Calculated properties

| formula | space group | method | remark | result |
|---|---|---|---|---|
| trigonal NdSi3O | P-3m1 | r²SCAN+rVV10 | 4f levels left out | calculated band gap 0.69 eV |
| hexagonal PbNiTh | P63mc | r²SCAN | - | net spin moment 0.00 μ_B/atom |
| tetragonal CdMgS2 | I-42d | r²SCAN | - | cell volume per atom 23.9 Å3/atom |
| orthorhombic RuMoB4 | Pmma | r²SCAN | - | R(58.4 nm) from TDDFT 41.6 %; R(30.4 nm) from TDDFT 1.07 %; attenuation length at a wavelength of 58.4 nm from time-dependent DFT 5.9 nm; attenuation length at a wavelength of 30.4 nm from time-dependent DFT 16.8 nm |